We ran r2SCAN+rVV10 on C2H7B7ClIP2 [P2_1/c] and found that its main component Vzz of the EFG tensor at I is 73.1 ×10²¹ V/m², its electric field gradient asymmetry η at the iodine nucleus is 0.04, its I NQCC (absolute value) is 1216 MHz, its highest pure quadrupole resonance frequency of iodine is 365 MHz, its main component Vzz of the EFG tensor at Cl is 24.3 ×10²¹ V/m² and its electric field gradient asymmetry η at the chlorine nucleus is 0.06.

We ran DFT-r2SCAN on Sr2AlRuO6 (strontium aluminum ruthenium oxide) [R-3m] and found that its main component Vzz of the EFG tensor at Ru is 0.121 ×10²¹ V/m², its electric field gradient asymmetry η at the ruthenium nucleus is 0.00, its Ru NQCC (absolute value) is 1.35 MHz and its highest pure quadrupole resonance frequency of ruthenium is 0.404 MHz.

We ran r2SCAN+U on MnTiV4O12 (manganese titanium vanadium oxide) [C2] and found that its main component Vzz of the EFG tensor at Mn is -3.93 ×10²¹ V/m², its electric field gradient asymmetry η at the manganese nucleus is 0.73, its Mn NQCC (absolute value) is 31.3 MHz, its highest pure quadrupole resonance frequency of manganese is 8.66 MHz, its main component Vzz of the EFG tensor at Ti is 2.27 ×10²¹ V/m² and its electric field gradient asymmetry η at the titanium nucleus is 0.41.

We ran DFT-r2SCAN on intermetallic MgPd2Cu [I4/mmm] and found that its main component Vzz of the EFG tensor at Mg is -0.04 ×10²¹ V/m², its main component Vzz of the EFG tensor at Cu is -0.32 ×10²¹ V/m², its electric field gradient asymmetry η at the copper nucleus is 0.00, its Cu NQCC (absolute value) is 1.71 MHz and its highest pure quadrupole resonance frequency of copper is 0.856 MHz.